Simulation summary

Q: What does HSE06 give for monoclinic Ag2 Al1 B1 S4 (C2, No. 5)?
A: The effective mass of electrons is 0.25 m0.

Q: What does OFR2 give for neutral strontium on the bismuth site in tetragonal Bi2 S1 Sc2 Sr2 (I4/mmm, No. 139) (35-atom supercell, referenced to the pure elements) (remark: doubtful: it includes the strain energy of another functional's geometry)?
A: The formation enthalpy is 4.30 eV.

Q: What does PET-MAD-S 1.6 (machine-learned potential) give for a neutral magnesium vacancy (site 4 of 4) in monoclinic Mg4 Pt5 Sn6 (Cm, No. 8) (45-atom supercell, referenced to the pure elements)?
A: The formation enthalpy is 2.37 eV.

Q: What does HSE06 give for the (110) surface of Pd3AuZn4 (P4/mmm) (8.2 Å film)?
A: The computed band-gap energy is 0.00 eV.

Q: What does r²SCAN give for a neutral selenium vacancy (site 1 of 3) in a sheet of Mo1 S1 Se3 W1 (36-atom supercell, referenced to the pure elements)?
A: The formation enthalpy is 2.67 eV.

Task: estimate the r²SCAN+SOC result for a substitutional zirconium impurity at the scandium site (next to 3 Al, 4 Cu, 1 Ir and 6 Sc) in rhombohedral Al1 Cu2 Ir1 Sc4 (R3̄m, No. 166) (1-in-16 replacement).
Answer: DOS near E_F (about ±0.4 eV) 0.571 states/eV per atom

Task: estimate the LDA result for triclinic As1 F5 Ge1 (P1, No. 1) (remark: doubtful).
Answer: hole effective mass (harmonic mean over directions) 2.642 m0

Task: estimate the LDA result for rhombohedral Hf1 P2 Sr1 (R3m, No. 160) (remark: doubtful: it includes the strain energy of another functional's geometry).
Answer: formation energy -1.22 eV/atom

Task: estimate the HISS result for a (10-10) film of Co1 Cu1 Ru1 (approx. thickness 9 Å, Pd instead of the outermost Cu).
Answer: DOS near E_F (about ±0.2 eV) 0.317 states/eV per atom, spin polarization around the Fermi energy -17.36 % and largest atomic spin magnetic moment 2.349 Bohr magnetons

Task: estimate the r²SCAN result for the orthorhombic Fe3 N2 (001) surface (Pnma, No. 62) (22.0 Å thick layer).
Answer: surface energy per unit area 1.73 J m-2

Task: estimate the HSE06 result for a neutral potassium vacancy in rhombohedral Ag3 K1 Na2 P2 (R3̄m, No. 166) (32-atom supercell, referenced to the pure elements) (remark: doubtful: it includes the strain energy of another functional's geometry).
Answer: formation enthalpy 2.05 eV

Q: What does GGA-PBEsol give for orthorhombic Ga1 O4 Ta1 (Pbcn, No. 60)?
A: The shear sound speed (polycrystalline) is 3.756 km s⁻¹ and the Debye temperature from elastic constants is 568.7 K.